Task: estimate the DFT-LDA result for rock-salt CdS (Fm-3m) (-1% biaxial strain in the (110) plane).
Answer: energy relative to the unstrained cell 1.738 meV/atom and mean in-plane stress, positive in tension -1.464 GPa

Q: What does DFT (PBEsol) give for AlB2-type ZrB2 (biaxially strained by +1% in the (10-10) plane, cell otherwise fixed)?
A: The density of states within about 0.2 eV of the Fermi level is 0.103 states/eV per atom, the energy relative to the unstrained cell is 3.997 meV/atom and the mean in-plane stress, positive in tension is 6.203 GPa.

Task: estimate the r2SCAN meta-GGA result for BiNaSe2 (R-3m).
Answer: calculated band gap 1.5 eV

Task: estimate the SevenNet-l3i5 (machine-learned potential) result for ScRbK2I6 (R3).
Answer: energy of formation -1.5 eV per atom

Task: estimate the r2SCAN meta-GGA result for BaSrTaNbO7 (P1).
Answer: volume 19 Å³ per atom

Q: What does DFT (PBEsol) give for InCuAgSc (F-43m) (-1% equibiaxial strain in (001))?
A: The lowest optical phonon at the zone centre (negative if imaginary) is 106.0 cm⁻¹.

Q: What does DFT (PBEsol) give for CuRh2Hf3 (P4/mmm)?
A: The energy of formation is -0.6 eV per atom.

Q: What does HSE06 hybrid DFT give for Ba2Zn2SiPb (P-6m2) (strained +0.75% in shear between [1-100] and [11-20])?
A: The lowest optical phonon at the zone centre (negative if imaginary) is 50.48 cm⁻¹.

Q: What does HSE06 hybrid DFT give for GaCoMn2 (F-43m) (+3.6% equibiaxial strain in (001))?
A: The density of states within about 0.2 eV of the Fermi level is 0.259 states/eV per atom, the spin polarisation near the Fermi level is -5.45 %, the largest spin moment on one atom is 4.216 μB, the energy relative to the unstrained cell is -7.562 meV/atom and the mean in-plane stress, positive in tension is 1.031 GPa.

Q: What does r2SCANh give for CaMgO2 (R-3m) (biaxially strained by -2.4% in the (0001) plane, cell otherwise fixed)?
A: The calculated band gap is 5.9 eV.

Task: estimate the DFT-LDA result for Hg2CdZnSeTe3 (Pmm2) (remark: without LO-TO splitting).
Answer: top optical phonon 186 cm⁻¹

Q: What does MACE-MPA-0 (machine-learned potential) give for BaIn2Se4 (I422)?
A: The elastic constant C44 is 11.40 GPa, the highest zone-centre vibration of the computed cell is 225.2 cm⁻¹, the Poisson's ratio (Hill average) is 0.266, the longitudinal speed of sound in a polycrystal is 2.777 km/s, the transverse speed of sound in a polycrystal is 1.567 km/s and the elastic Debye temperature is 162.1 K.